Calculated properties

1. bare Rh(111), ordered monolayer of the phosphonic acid C11H25O4P (R-PO(OH)2 → RPO3H* + ½ H2, R = 11-hydroxyundecyl), 4.6 molecules per nm², 2 per cell: rev-vdW-DF2 (remark: this kind of calculation missed its lab check) film thickness from the topmost atom of the uncoated substrate to the topmost atom of the monolayer, ignoring hydrogen 15.5 Å
2. the aqueous cleavage of the Y-O bond of Y(OH)F(H2O)-OY(OH)2(H2O) (a cluster model of Y2O3) by acid hydrolysis with H3O⁺, 3 further explicit waters, etchant at 1 mol/L, hydrolysis: LC-ωPBE-D3(BJ)/SMD//B3LYP-D4 (remark: this method missed its lab check; the metal has fewer neighbors than in many solids, so may react far more easily than its film; the metal may hold too few waters; ωB97M-V's barriers on metals are below measured ones; forms with a further bridge, which can be much lower, were left out) ΔG‡ at 25 °C (maximum rise in G from the reactants or any prior minimum) 45.6 kJ/mol
3. rutile GeO2 (P42/mnm), N on O's site next to N on O's site, charge +2, C1 symmetry, local vibrational mode: the only one found about its light atoms, mainly a stretch of N-N: DFT (r2SCAN) (remark: its lab check passed, but had no case like this) ω_harm 1612 cm^-1, harmonic vibrational wavenumber after double ¹⁴N → ¹⁵N substitution of the defect's two N atoms 1558 cm^-1
4. ordered Hf0.5Zr0.5O2 (Pc, #7), La_Zr–Ti_Hf complex, ordered alloy, ground-state structure in each charge state: hybrid DFT (HSE06) (remark: the pair may not be bound; the supercell may bias an open shell's anisotropy; not checked against measurements) slope of defect formation energy vs. (001) biaxial tensile strain, charge state -3, Fermi level at VBM -274 meV/%, strain derivative of the defect formation energy under uniaxial tension along [100], charge state -3, Fermi level at the VBM -12 meV/%
5. rearranged clean β-Si3N4(0001) + 4.0 Cl(ads) per nm², removal of one surface atom as SiCl4(g), 1.50 nm² supercell: RPBE//r2SCAN+rVV10 (remark: not checked against measurements; a rebuilt layer, which a real surface needn't reach; an upper bound) energy required for removal at the least strongly held site found, any ligands being taken from the surface 5.89 eV
6. amorphous gallium-zinc oxide (1:2 Ga:Zn), Zn atom (bonded to 5 O; 3.25 Å from the defect) at interstitial H (charge -1; as a hydroxyl; nearest metals Zn at 2.4 Å, Zn at 2.4 Å, Ga at 2.5 Å, Zn at 2.9 Å and Zn at 3.1 Å): DFT (r2SCAN) (remark: such values missed their lab check; a learned potential made the glass; metals trap two of the electrons, and in HSE06 such forms are almost never as stable as charge +1; includes a lasting rearrangement of the glass) ⁶⁷Zn quadrupole coupling C_Q (eQV_zz/h) -11.2 MHz, quadrupolar asymmetry parameter η_Q 0.37
7. gaseous InMe(NHMe), name: methyl(methylamido)indium: binary-encounter-Bethe (BEB) theory on G0W0 levels//ωB97X-D3(BJ) (remark: not checked against measurements) σ_ion (total, electron impact, 8 eV) 0.0941 Å², σ_ion (total, electron impact, 10 eV) 0.734 Å², σ_ion (total, electron impact, 12 eV) 1.57 Å², σ_ion (total, electron impact, 15 eV) 3.08 Å², σ_ion (total, electron impact, 20 eV) 6.07 Å², σ_ion (total, electron impact, 30 eV) 10.2 Å²
8. Cu (Fm-3m, #225), decohesion at a (111) layer of manganese atoms substituting for copper, 6.03 Mn atoms/nm² (1 per 3 primitive surface cells), charge-neutral supercell, cleaved between atomic layers 2.06 Å apart: RPBE on rescaled r2SCAN geometries (remark: not checked against measurements) relaxed W_sep (total for the two surfaces) 2.31 J/m2